First-principles data

Crystal & Symmetry & System & Functional & Remark & Result & experiment \\
\hline
orthorhombic Mo1 O6 W1 & Imma & - & GGA-PBEsol & - & calculated band gap 0.16 eV & - \\
tetragonal Al1 In1 P2 & P-4m2 & - & r²SCAN & - & volume 22.9 Å³/atom & - \\
GeHf5N8 & Pm & - & SevenNet-l3i5 (machine-learned potential) & - & bulk modulus 120 GPa & - \\
monoclinic rhodium silicide(010) slab & P2$_{1}$/c & 9.2 Å film & GGA-PBE & - & surface energy 1.70 J/m2 & - \\
SnC3O8 & C2 & - & GGA-PBEsol & - & lattice constant a 5.861 Å; lattice constant b 5.919 Å; lattice constant c 6.527 Å & - \\
Zn2SSe & Pmc21 & (010) surface, 20.2 Å film & SevenNet-l3i5+D3(BJ) (machine-learned potential) & - & surface energy 0.56 J/m2 & - \\
trigonal Cd2 S1 Te1(11-20) slab & P3m1 & 4.3 Å film & PBE+D3(BJ) & - & calculated smallest direct gap 2.541 eV & - \\
ZrTiSi2 & P21/m & (010) surface, 5.6 Å film & GGA-PBEsol & - & work function 3.96 eV & - \\
Li2CdGeO4 & C2221 & neutral O vacancy (next to 1 Ge), 32-atom cell, from the pure elements & MACE-MPA-0 (machine-learned potential) & - & defect formation energy 3.83 eV & - \\
trigonal Ge1 Sn3(11-20) slab & P3m1 & 6.8 Å film, hydrogen-capped & r²SCAN & - & electron affinity 3.41 eV & - \\
Cu & Fm-3m & (111) surface, 8.4 Å film & r²SCAN & doubtful: it includes the strain energy of another functional's geometry & surface energy 1.53 J/m2 & Cu (Fm-3m): mean surface energy = 1.78 J/m² \\
α-iron(001) slab & - & 12.5 Å film & GGA-PBEsol & - & surface energy 3.06 J/m2 & Fe (Im-3m): mean surface energy = 2.1 J/m² (generally measured just below the melting point) \\
hexagonal hafnium silicate(10-10) slab & P6$_{3}$mc & 5.1 Å film & TPSS & - & calculated smallest direct gap 4.744 eV & - \\
tetragonal Cs1 O8 Rb2 Ta1 & I-42m & - & LDA & - & elastic constant C44 7.91 GPa; highest zone-centre vibration of the computed cell 913.0 cm⁻¹; energy of mixing from Rb3TaO8 and Cs3TaO8 in the I-42m structure 3.679 meV/atom; Poisson's ratio (Hill average) 0.330; longitudinal speed of sound in a polycrystal 3.481 km/s; transverse speed of sound in a polycrystal 1.752 km/s & - \\
tetragonal Ba1 O6 Pb1 Sn2 & P4/mmm & - & PBE0@PBE & - & calculated band gap 3.57 eV & - \\
rhombohedral As2 Ga1 In1 & R3m & neutral arsenic-on-indium antisite ($\mathrm{As_{In}}$) (site 2 of 2), 32-atom cell & PW91 & - & net spin moment of the cell 0.001 μB; largest spin moment on one atom 0.000 μB & - \\